First-principles data

Task: estimate the rev-vdW-DF2 result for the reaction AlH(CH3)2* → AlH(CH3)* + CH3* on Al-terminated RuAl(100) precovered with 1.9 tmm per nm² (1.07 nm² cell, tmm: trimethylenemethane) (remark: this method puts whole depositions too far uphill).
Answer: reaction energy E_rxn, non-interacting separate adsorbates 0.40 eV

Task: estimate the r2SCAN+rVV10//rev-vdW-DF2 result for the dissociation of adsorbed HCHO into adsorbed CH₂ and O on F-precovered Mo(110) (10.7 F atoms per nm²) (in-plane cell area 1.12 nm²) (remark: not checked against measurements; the layer rearranges into a higher form than its reference, and a lower one may exist; the layer has a lower arrangement that the search missed).
Answer: reaction energy E_rxn, non-interacting separate adsorbates -1.71 eV